{"compound": "polar o-phase (Pca21) HfO₂ (111) film with 6 layers of metal ions and vacuum on both sides", "system": "polar axis along c, 1×2 cell, OH⁻ added to the positive face and H⁺ to the negative face, 2 of each per 90 Å² cell", "method": "r2SCAN+rVV10", "remark": "not checked against measurements", "mean cation Bader charge in cation layer 1 (counted from the polarization's positive face) [e]": 2.65, "mean cation Bader charge in cation layer 2 (counted from the polarization's positive face) [e]": 2.66, "mean cation Bader charge in cation layer 3 (counted from the polarization's positive face) [e]": 2.67, "mean cation Bader charge in cation layer 4 (counted from the polarization's positive face) [e]": 2.66, "mean cation Bader charge in cation layer 5 (counted from the polarization's positive face) [e]": 2.67, "mean cation Bader charge in cation layer 6 (counted from the polarization's positive face) [e]": 2.64}
{"compound": "freestanding (111)-oriented monoclinic ZrO₂ (P21/c) thin film with a thickness of 5 cation layers", "system": "H₂O adsorbed on both faces, 4 per 49 Å² on each", "method": "r2SCAN+rVV10", "remark": "not checked against measurements", "mean cation Bader charge in cation layer 1 (counted from the surface, mean of both faces) [e]": 2.68, "mean cation Bader charge in cation layer 2 (counted from the surface, mean of both faces) [e]": 2.67, "mean cation Bader charge in cation layer 3 (counted from the surface, mean of both faces) [e]": 2.67}